## rocksalt lithium iodide
BEEF-vdW results
TO phonon frequency at Γ: 108 cm^-1
lab value: zone-centre TO phonon 144 cm⁻¹ (NaCl structure)